## MnFeNi4Cu2N2 [I4/mmm]
HSE06 results
remark: not the ground state; doubtful
mixing enthalpy with respect to P4/mmm MnNi2CuN and P4/mmm FeNi2CuN: -0.923 meV per atom